InSbSeTe2, 2D sheet, isotropic in-plane strain of -1%
functional: LAK
remark: doubtful: the k-points may have missed a band edge, or a crossing of bands
ionization potential: 5.53 eV

Pt3TeSSe4, 2D sheet, uniaxial Δa/a0 = +0.8%, with a the shortest lattice vector
functional: HSE06@PBE
remark: doubtful
ionization potential: 6.08 eV

Sc2Se2Te, 2D sheet, isotropic in-plane strain of -0.75%
functional: BLYP
remark: doubtful
ionization potential: 5.23 eV

GeS2, sheet, -0.8% biaxial strain in its plane
functional: GGA-PBEsol
ionization potential: 5.52 eV

Bi3SbTe6, 2D sheet, uniaxially strained by +2% along a shortest lattice vector, transverse dimensions unchanged
functional: rev-vdW-DF2
remark: doubtful
ionization potential: 5.46 eV

WMoSe3Te, 2D sheet
functional: GGA-PBEsol
remark: doubtful
ionization potential: 5.32 eV

germanium(II) selenide, 2D sheet, isotropic in-plane strain of +0.5%
functional: GGA-PBE
remark: doubtful
ionization potential: 5.56 eV

PbSnCl4, 2D sheet, uniaxial Δa/a0 = +1%, with a the shortest lattice vector
functional: GGA-PBE
ionization potential: 6.82 eV

lead monoselenide, 2D sheet, isotropic in-plane strain of +1.2%
functional: HSEsol
ionization potential: 5.10 eV

Al4TeSe2S, 2D sheet, isotropic in-plane strain of +6%
functional: PBE+D3(BJ)
remark: doubtful
ionization potential: 5.55 eV

HfSe2, sheet
functional: PBE+SOC
ionization potential: 5.23 eV

ZrSnS2Se2, 2D sheet
functional: HSE
remark: doubtful: the step to a band edge, which was taken from another method's bands, may not hold here
ionization potential: 6.26 eV

Sb2Se2Te, 2D sheet, isotropic in-plane strain of +1.5%
functional: DFT-LDA
remark: doubtful
ionization potential: 5.61 eV

TaOBrI, 2D sheet
functional: HSE
ionization potential: 5.78 eV

germanium(II) sulfide, 2D sheet
functional: rev-vdW-DF2
ionization potential: 5.28 eV

FePTe3, 2D sheet, in-plane uniaxial ε = +1%, ⊥ shortest lattice translation
functional: GGA-PBEsol
ionization potential: 4.74 eV

Ge4SSeTe2, 2D sheet
functional: r²SCAN
remark: doubtful
ionization potential: 4.64 eV

CdGeI6, sheet
functional: GGA-PBE
ionization potential: 5.94 eV

gallium monoselenide, 2D sheet
functional: r²SCAN
ionization potential: 6.07 eV

TaReS4, 2D sheet
functional: DFT-LDA
ionization potential: 5.95 eV

NiSnO2Cl2, 2D sheet, uniaxial Δa/a0 = +1.5%, with a the shortest lattice vector
functional: rSCAN
remark: doubtful
ionization potential: 4.83 eV

stannous iodide, 2D sheet, in the PbI2 lattice
functional: GGA-PBE
ionization potential: 6.11 eV

PtSe2, sheet, +1.5% biaxial strain in its plane
functional: r²SCAN
ionization potential: 6.01 eV

BiSbTe3, 2D sheet
functional: WC
ionization potential: 5.26 eV

Hf3Zr2S10, sheet, +1.5% uniaxial strain along a shortest lattice vector, other dimensions held
functional: r²SCAN
ionization potential: 6.77 eV

chromium(III) oxide chloride, 2D sheet, isotropic in-plane strain of +1.6%
functional: RPBE+U
ionization potential: 7.25 eV

zirconium(IV) selenide, 2D sheet
functional: HSE06@PBE
ionization potential: 6.82 eV

H2CdO2, 2D sheet, isotropic in-plane strain of -2%
functional: HSE06@PBE
ionization potential: 5.58 eV

Ba2SnGeSe4, 2D sheet, in the Ba2SnGeS4 lattice
functional: vdW-DF-cx
remark: doubtful
ionization potential: 2.53 eV

tungsten(IV) oxide, 2D sheet
functional: GGA-PBEsol
ionization potential: 6.34 eV

GeSb2Te4, sheet
functional: HSE06@PBE
remark: doubtful
ionization potential: 4.61 eV

CaH4ZnO4, 2D sheet
functional: HSE06@PBE
ionization potential: 5.95 eV